Calculated properties

D03 Fe$_3$Ge, Ga$_\text{Fe}$ (next to 8 Fe), 1/24 substitution by PBEsol => substitutional energy 0.39 eV
bridgmanite (MgSiO3) in Pnma, Ge substituting for Mg, 1 in 8 by mBEEF (remark: doubtful: it includes the strain energy of another functional's geometry) => substitutional energy 6.18 eV
Sc$_2$Rh$_5$B$_2$Ge in P4/mbm, Ta$_\text{Sc}$, 1/8 substitution by LDA (remark: doubtful: it includes the strain energy of another functional's geometry) => substitutional energy 1.86 eV
Sc$_2$C in P$\bar{3}$m1, Nb$_\text{Sc}$, 1/18 substitution by vdW-DF-cx (remark: doubtful: it includes the strain energy of another functional's geometry) => substitutional energy 0.22 eV
Zr$_5$Pb$_3$P in P6$_3$/mcm, O$_\text{P}$, 1/4 substitution by SevenNet-0 (machine-learned potential) => substitutional energy -1.08 eV
Ti$_5$In$_{11}$ in P4mm, Sn$_\text{In}$ (site 1 of 7), 1/22 substitution by LDA (remark: doubtful: it includes the strain energy of another functional's geometry) => substitutional energy 0.20 eV
Ti$_8$CN$_4$ in P$\bar{4}$m2, Nb$_\text{Ti}$ (site 4 of 4), 1/16 substitution by HSE06 => substitutional energy 0.65 eV
MgPt5P in P4/mmm, Se substituting for P, 1 in 4 by AM05 (remark: doubtful: it includes the strain energy of another functional's geometry) => substitutional energy 2.15 eV
HfRh3B in Pm-3m, Zr substituting for Hf, 1 in 7 by MACE-MPA-0+D3(BJ) (machine-learned potential) => substitutional energy 0.21 eV
Ca$_2$AlTaO$_6$ in P2$_1$/c, N$_\text{O}$ (site 1 of 3), 1/24 substitution by r2SCAN+D3(BJ) => substitutional energy 5.51 eV
In2Ga6P7As in R3m, Hg substituting for Ga (site 6 of 6), 1 in 18 by OFR2 (remark: doubtful: it includes the strain energy of another functional's geometry) => substitutional energy 1.83 eV
SiTe$_2$ in C2/c, In$_\text{Si}$, 1/12 substitution by rVV10 => substitutional energy -0.08 eV
BaMgPt$_2$Zn in I$\bar{4}$m2, Ir$_\text{Pt}$, 1/10 substitution by HSE06 => substitutional energy 1.44 eV
Mg3Nb6O11 in P-3m1, Sc substituting for Mg (4-fold site), 1 in 6 by MS-B86bl (remark: doubtful: it includes the strain energy of another functional's geometry) => substitutional energy -0.76 eV
Ca$_2$CoNi$_3$As$_4$ in C222, Fe$_\text{Ni}$ (4-fold site), 1/9 substitution by MACE-MPA-0 (machine-learned potential) => substitutional energy 0.39 eV
Ru$_5$Sn$_7$ in I4mm, In$_\text{Sn}$ (site 3 of 3), 1/21 substitution by LDA (remark: doubtful: it includes the strain energy of another functional's geometry) => substitutional energy 0.38 eV
LiIO3 in P3, Co substituting for Li, 1 in 6 by r2SCAN => substitutional energy 3.73 eV
TiSe$_2$O$_6$ in R3, vanadium replacing Ti, 1/4 substitution by r2SCAN+D3(BJ) => substitutional energy 2.75 eV
chalcopyrite AgAlS$_2$, Pb$_\text{Al}$, 1/8 substitution by HSE06 (remark: doubtful: it includes the strain energy of another functional's geometry) => substitutional energy 3.39 eV
YIr4B4 in P42/n, O substituting for B, 1 in 16 by r2SCAN => substitutional energy -0.61 eV
FeCo$_7$ in Fm$\bar{3}$m, Mo$_\text{Fe}$, 1/4 substitution by MACE-MPA-0 (machine-learned potential) => substitutional energy 0.50 eV
ZnCN2 in C2, As substituting for N, 1 in 16 by PBEsol => substitutional energy 2.40 eV
AgBi$_2$Se$_3$Cl in P2$_1$/m, I$_\text{Cl}$, 1/4 substitution by PBEsol+D3 (remark: doubtful: it includes the strain energy of another functional's geometry) => substitutional energy 0.78 eV
RhPd2Cu9 in P4/mmm, Zn substituting for Pd, 1 in 8 by SG4 (remark: doubtful: it includes the strain energy of another functional's geometry) => substitutional energy -0.17 eV